{"formula": "GeSe₂", "sg": "I4̄2d, #122", "case": "+0.8% biaxial strain in the (001) plane", "xc": "LAK", "me* [m₀]": 0.73}
{"formula": "Ta₂ScLuO₈", "sg": "P2, #3", "case": "-0.75% biaxial strain in the (100) plane", "xc": "r²SCAN", "me* [m₀]": 1.81}
{"formula": "Al₂IrCoBe₈", "sg": "P4̄m2, #115", "case": "-0.5% uniaxial strain along [100]", "xc": "GGA-PBEsol", "remark": "doubtful", "me* [m₀]": 0.38}
{"formula": "ZnGaAlS4", "sg": "I-4", "case": "-1.2% biaxial strain in the (001) plane", "xc": "GGA-PBEsol", "me* [m₀]": 0.26}
{"formula": "GaAl3BP5", "sg": "R3m", "xc": "r²SCAN", "me* [m₀]": 0.21}
{"formula": "Ag2GaAsSe4", "sg": "I-4", "xc": "AM05", "me* [m₀]": 0.39}
{"formula": "Au₂KPSe₄", "sg": "I222, #23", "xc": "HSE", "remark": "doubtful", "me* [m₀]": 0.66}
{"formula": "C₂Cl₁₆Si₆", "sg": "P1̄, #2", "case": "at 4.5 GPa", "xc": "LDA", "me* [m₀]": 0.96}